Simulation summary

At the r²SCAN level, NdGaSb2 [I-42d] shows a ρ of 7.07 g/cc, an energy above the convex hull of competing phases of 71 meV/atom and a density of states at the Fermi energy of 0.23 per eV per atom. In experiments on NdGaSb2 (tetragonal, I41/amd), the density is 7.209 g/cm³ (single crystal, calculated from X-ray cell).
At the r2SCAN+rVV10 level, the AgCu2PSe4(0 0 1) surface [I-42m] (remark: may be polar) shows a surface energy σ of 0.8 J/m².
According to r2SCAN+rVV10, Cs3La3HgCd2Se9 [Cmcm] has a magnetization M of 0.0 μB per atom.
At the r²SCAN level, the Nb2ReOs(2 1 1) surface [Fm-3m] shows a work function Φ of 4.0 eV.
According to PBE0, ThZr15O32 [P1] has an enthalpy of formation of -3.6 eV/atom.
According to r²SCAN, the hafnium tin carbide MAX phase(0001) surface has a ΔE_ads of undissociated H2O at the r²SCAN level of -0.85 eV.
According to the study of a defect (r2SCAN, against HSE06's band edges), the H vacancy (V_H) in Ge2N3H [Cmc2_1] has a defect formation energy (DFE) with E_F at the center of the band gap, under defect-favoring growth conditions of 1.83 eV.
At the r²SCAN level, the BaNi3As2(0 1 0) surface [C2/m] (non-spin-polarized) shows a surface energy σ of 0.9 J/m².
According to r²SCAN, MgPd5Te [P4/mmm] has a shear modulus μ of 50 GPa and a Young's modulus of elasticity of 133 GPa.
According to r2SCANh, Cu2MgSiSe3S [Cm] has a calculated minimum direct band gap of 2.18 eV, a calculated E_g^SOC of 2.15 eV, a ρ of 4.43 g/cc and an energy above the convex hull of competing phases of 5 meV/atom.
At the r²SCAN level, Ni2Be [I4/mmm] (remark: the magnetic order is undecided) shows a max. atomic moment of 0.19 μB, a net magnetization of 0.00 T, an absolute value of the spin polarization at E_F of 0.00 % and a magnetic energy difference ΔE = E_other − E_FM (lowest-energy other order) of -1 meV per magnetic atom.
According to HSE06, TlBSe3 [Cc] has a calculated E_g of 1.6 eV.
At the r2SCANh level, TcCd11As24 [C222] shows a ρ of 5.78 g/cc and an energy above the convex hull of competing phases of 77 meV/atom.
According to r2SCANh, AgGa24B7N32 [P1] has a ρ of 5.76 g/cc and an energy above the convex hull of competing phases of 270 meV/atom.
According to r²SCAN, the ZnAl10O16(0001) surface [R3m] has a surface energy σ of 1.2 J/m².
At the r²SCAN level, the orthorhombic ruthenium diboride(1 1 0) surface shows a work function Φ of 5.3 eV.
According to r2SCANh, Sr15MgGe16O48 [I4mm] (no spin) has a ρ of 6.25 g/cc.
At the HSE06 level, Sn3SiO5 [P2_1] shows a calculated E_g of 2.3 eV.
According to r²SCAN, cadmium hafnate [R-3] has a shear modulus μ of 51 GPa and a Young's modulus of elasticity of 138 GPa.
At the HSE06 level, ordered Mg0.75Hg0.25Te [P-43m] shows a calculated E_g of 2.0 eV.
At the evGW0 level, PtSiSb [Pbca] shows a calculated E_g of 0.4 eV.
According to DD-r2SCANH with spin-orbit coupling, Sr2F5 [C2/m] has a calculated E_g of 7.7 eV.
According to r2SCAN, with a whole hole, Ca3Al3N5 [P-1] (element: N, hole: whole) has a first inflection point of the N K-edge with a full core hole of 397.9 eV, an energy of the first absorption maximum at the nitrogen K edge in the full-core-hole (FCH) approximation of 401.0 eV, an absorption cross-section at the first N K-edge peak with a full core hole of 1.369 Mb and an energy of the strongest N K-edge peak (full core hole) of 404.5 eV.
At the r²SCAN level, Zr4AsTe5 [C2/m] shows a K_0 of 53 GPa.